Calculated properties

magnesium lanthanum yttrium oxide MgLaYO₄ [Aem2]
functional: r2SCAN meta-GGA
density: 5.766 g cm⁻³
average nearest-neighbor distance: 2.095 Å
a-axis length: 5.580 Å
unit-cell parameter b: 5.428 Å
c lattice constant: 12.02 Å
avg. NN distance at the Y site (4 neighbors): 2.305 Å

cubic perovskite KNbO₃, +1% axial strain in the [001] direction
functional: DD-PBE0
strong-absorption onset (α = 10 μm⁻¹): 3.547 eV
reflectivity at 589 nm: 16.92 %
refractive index n (λ = 589 nm): 2.397
optical extinction coefficient at a wavelength of 589 nm: 0.000
refractive index n (λ = 193 nm): 1.531
optical extinction coefficient at a wavelength of 193 nm: 2.019
lab value: unstrained KNbO3 (Amm2): refractive index = 2.33 (at 633 nm)

chromium manganese iodide CrMn₂I₆ [C2/m]
functional: rev-vdW-DF2
formation enthalpy: -0.61 eV per atom

SrGaSiH [P3m1], (10-10) plane strained biaxially by +2.4%, remaining dimensions unchanged
functional: HSE06 hybrid DFT
remark: doubtful: two programs disagree under PBEsol
average nearest-neighbor distance: 2.121 Å
shortest Ga–neighbor distance in the first coordination shell: 1.765 Å
longest Ga–X distance (X = first-shell neighbor): 1.765 Å

ZrB12 [Fm-3m], +1.2% biaxial strain in the (111) plane
functional: DFT (PBEsol)
minimum optical phonon frequency ω_min at the Γ point (imaginary modes negative): 182.3 1/cm

Ga₃In₃P₂Sb₄ [Cm], +3% (001) biaxial strain
functional: DFT (PBEsol)
ΔE vs. the undeformed cell: 15.82 meV per atom
mean in-plane stress σ_∥ (positive = tensile): 2.871 GPa

Mg₂YSbO₆ [R3]
functional: DFT (PBEsol)
remark: doubtful
harmonic mean of the directional hole effective masses: 3.287 mₑ

Cu2SiSe3 [Cc]
functional: r2SCAN meta-GGA
strong-absorption onset (α = 10 μm⁻¹): 1.526 eV
reflectivity at 589 nm: 30.92 %
refractive index n (λ = 589 nm): 3.298
optical extinction coefficient at a wavelength of 589 nm: 0.790
refractive index n (λ = 193 nm): 2.448
optical extinction coefficient at a wavelength of 193 nm: 1.782

CdPO2F [P21/m]
functional: HSE06+D3
computed energy gap: 2.89 eV

Ga4GeSb2Se [I-42m]
functional: vdW-DF2
minimum optical phonon frequency ω_min at the Γ point (imaginary modes negative): 51.21 1/cm

CSe₂ [P4₂/mnm]
functional: optB88-vdW
minimum optical phonon frequency ω_min at the Γ point (imaginary modes negative): 30.74 1/cm

Cu₂GeSSe₂ [Cmc2₁]
functional: PET-MAD-S 1.6 (machine-learned potential)
bulk modulus B: 66 GPa